Simulation summary

LiZnAsO4 (space group I-4) by NEVPT2 => Co²⁺ ⁴T_1(F) absorption band energy 0.89 eV, Co²⁺ ⁴T_1(P) band position 2.51 eV
Mg2ZnAs2 (space group P3m1) by NEVPT2 => Co²⁺ ⁴T_1(F) absorption band energy 0.67 eV, Co²⁺ ⁴T_1(P) band position 2.22 eV
MgZn3Te4 (space group I-42m) by NEVPT2 => Co²⁺ ⁴T_1(F) absorption band energy 0.7 eV, Co²⁺ ⁴T_1(P) band position 2.27 eV
Cu2HgSiS4 (space group Pmn21) by NEVPT2 => Co²⁺ ⁴T_1(F) absorption band energy 0.74 eV, Co²⁺ ⁴T_1(P) band position 2.33 eV
LiZnAsS4 (space group I-4) by NEVPT2 => Co²⁺ ⁴T_1(F) absorption band energy 0.97 eV, Co²⁺ ⁴T_1(P) band position 2.46 eV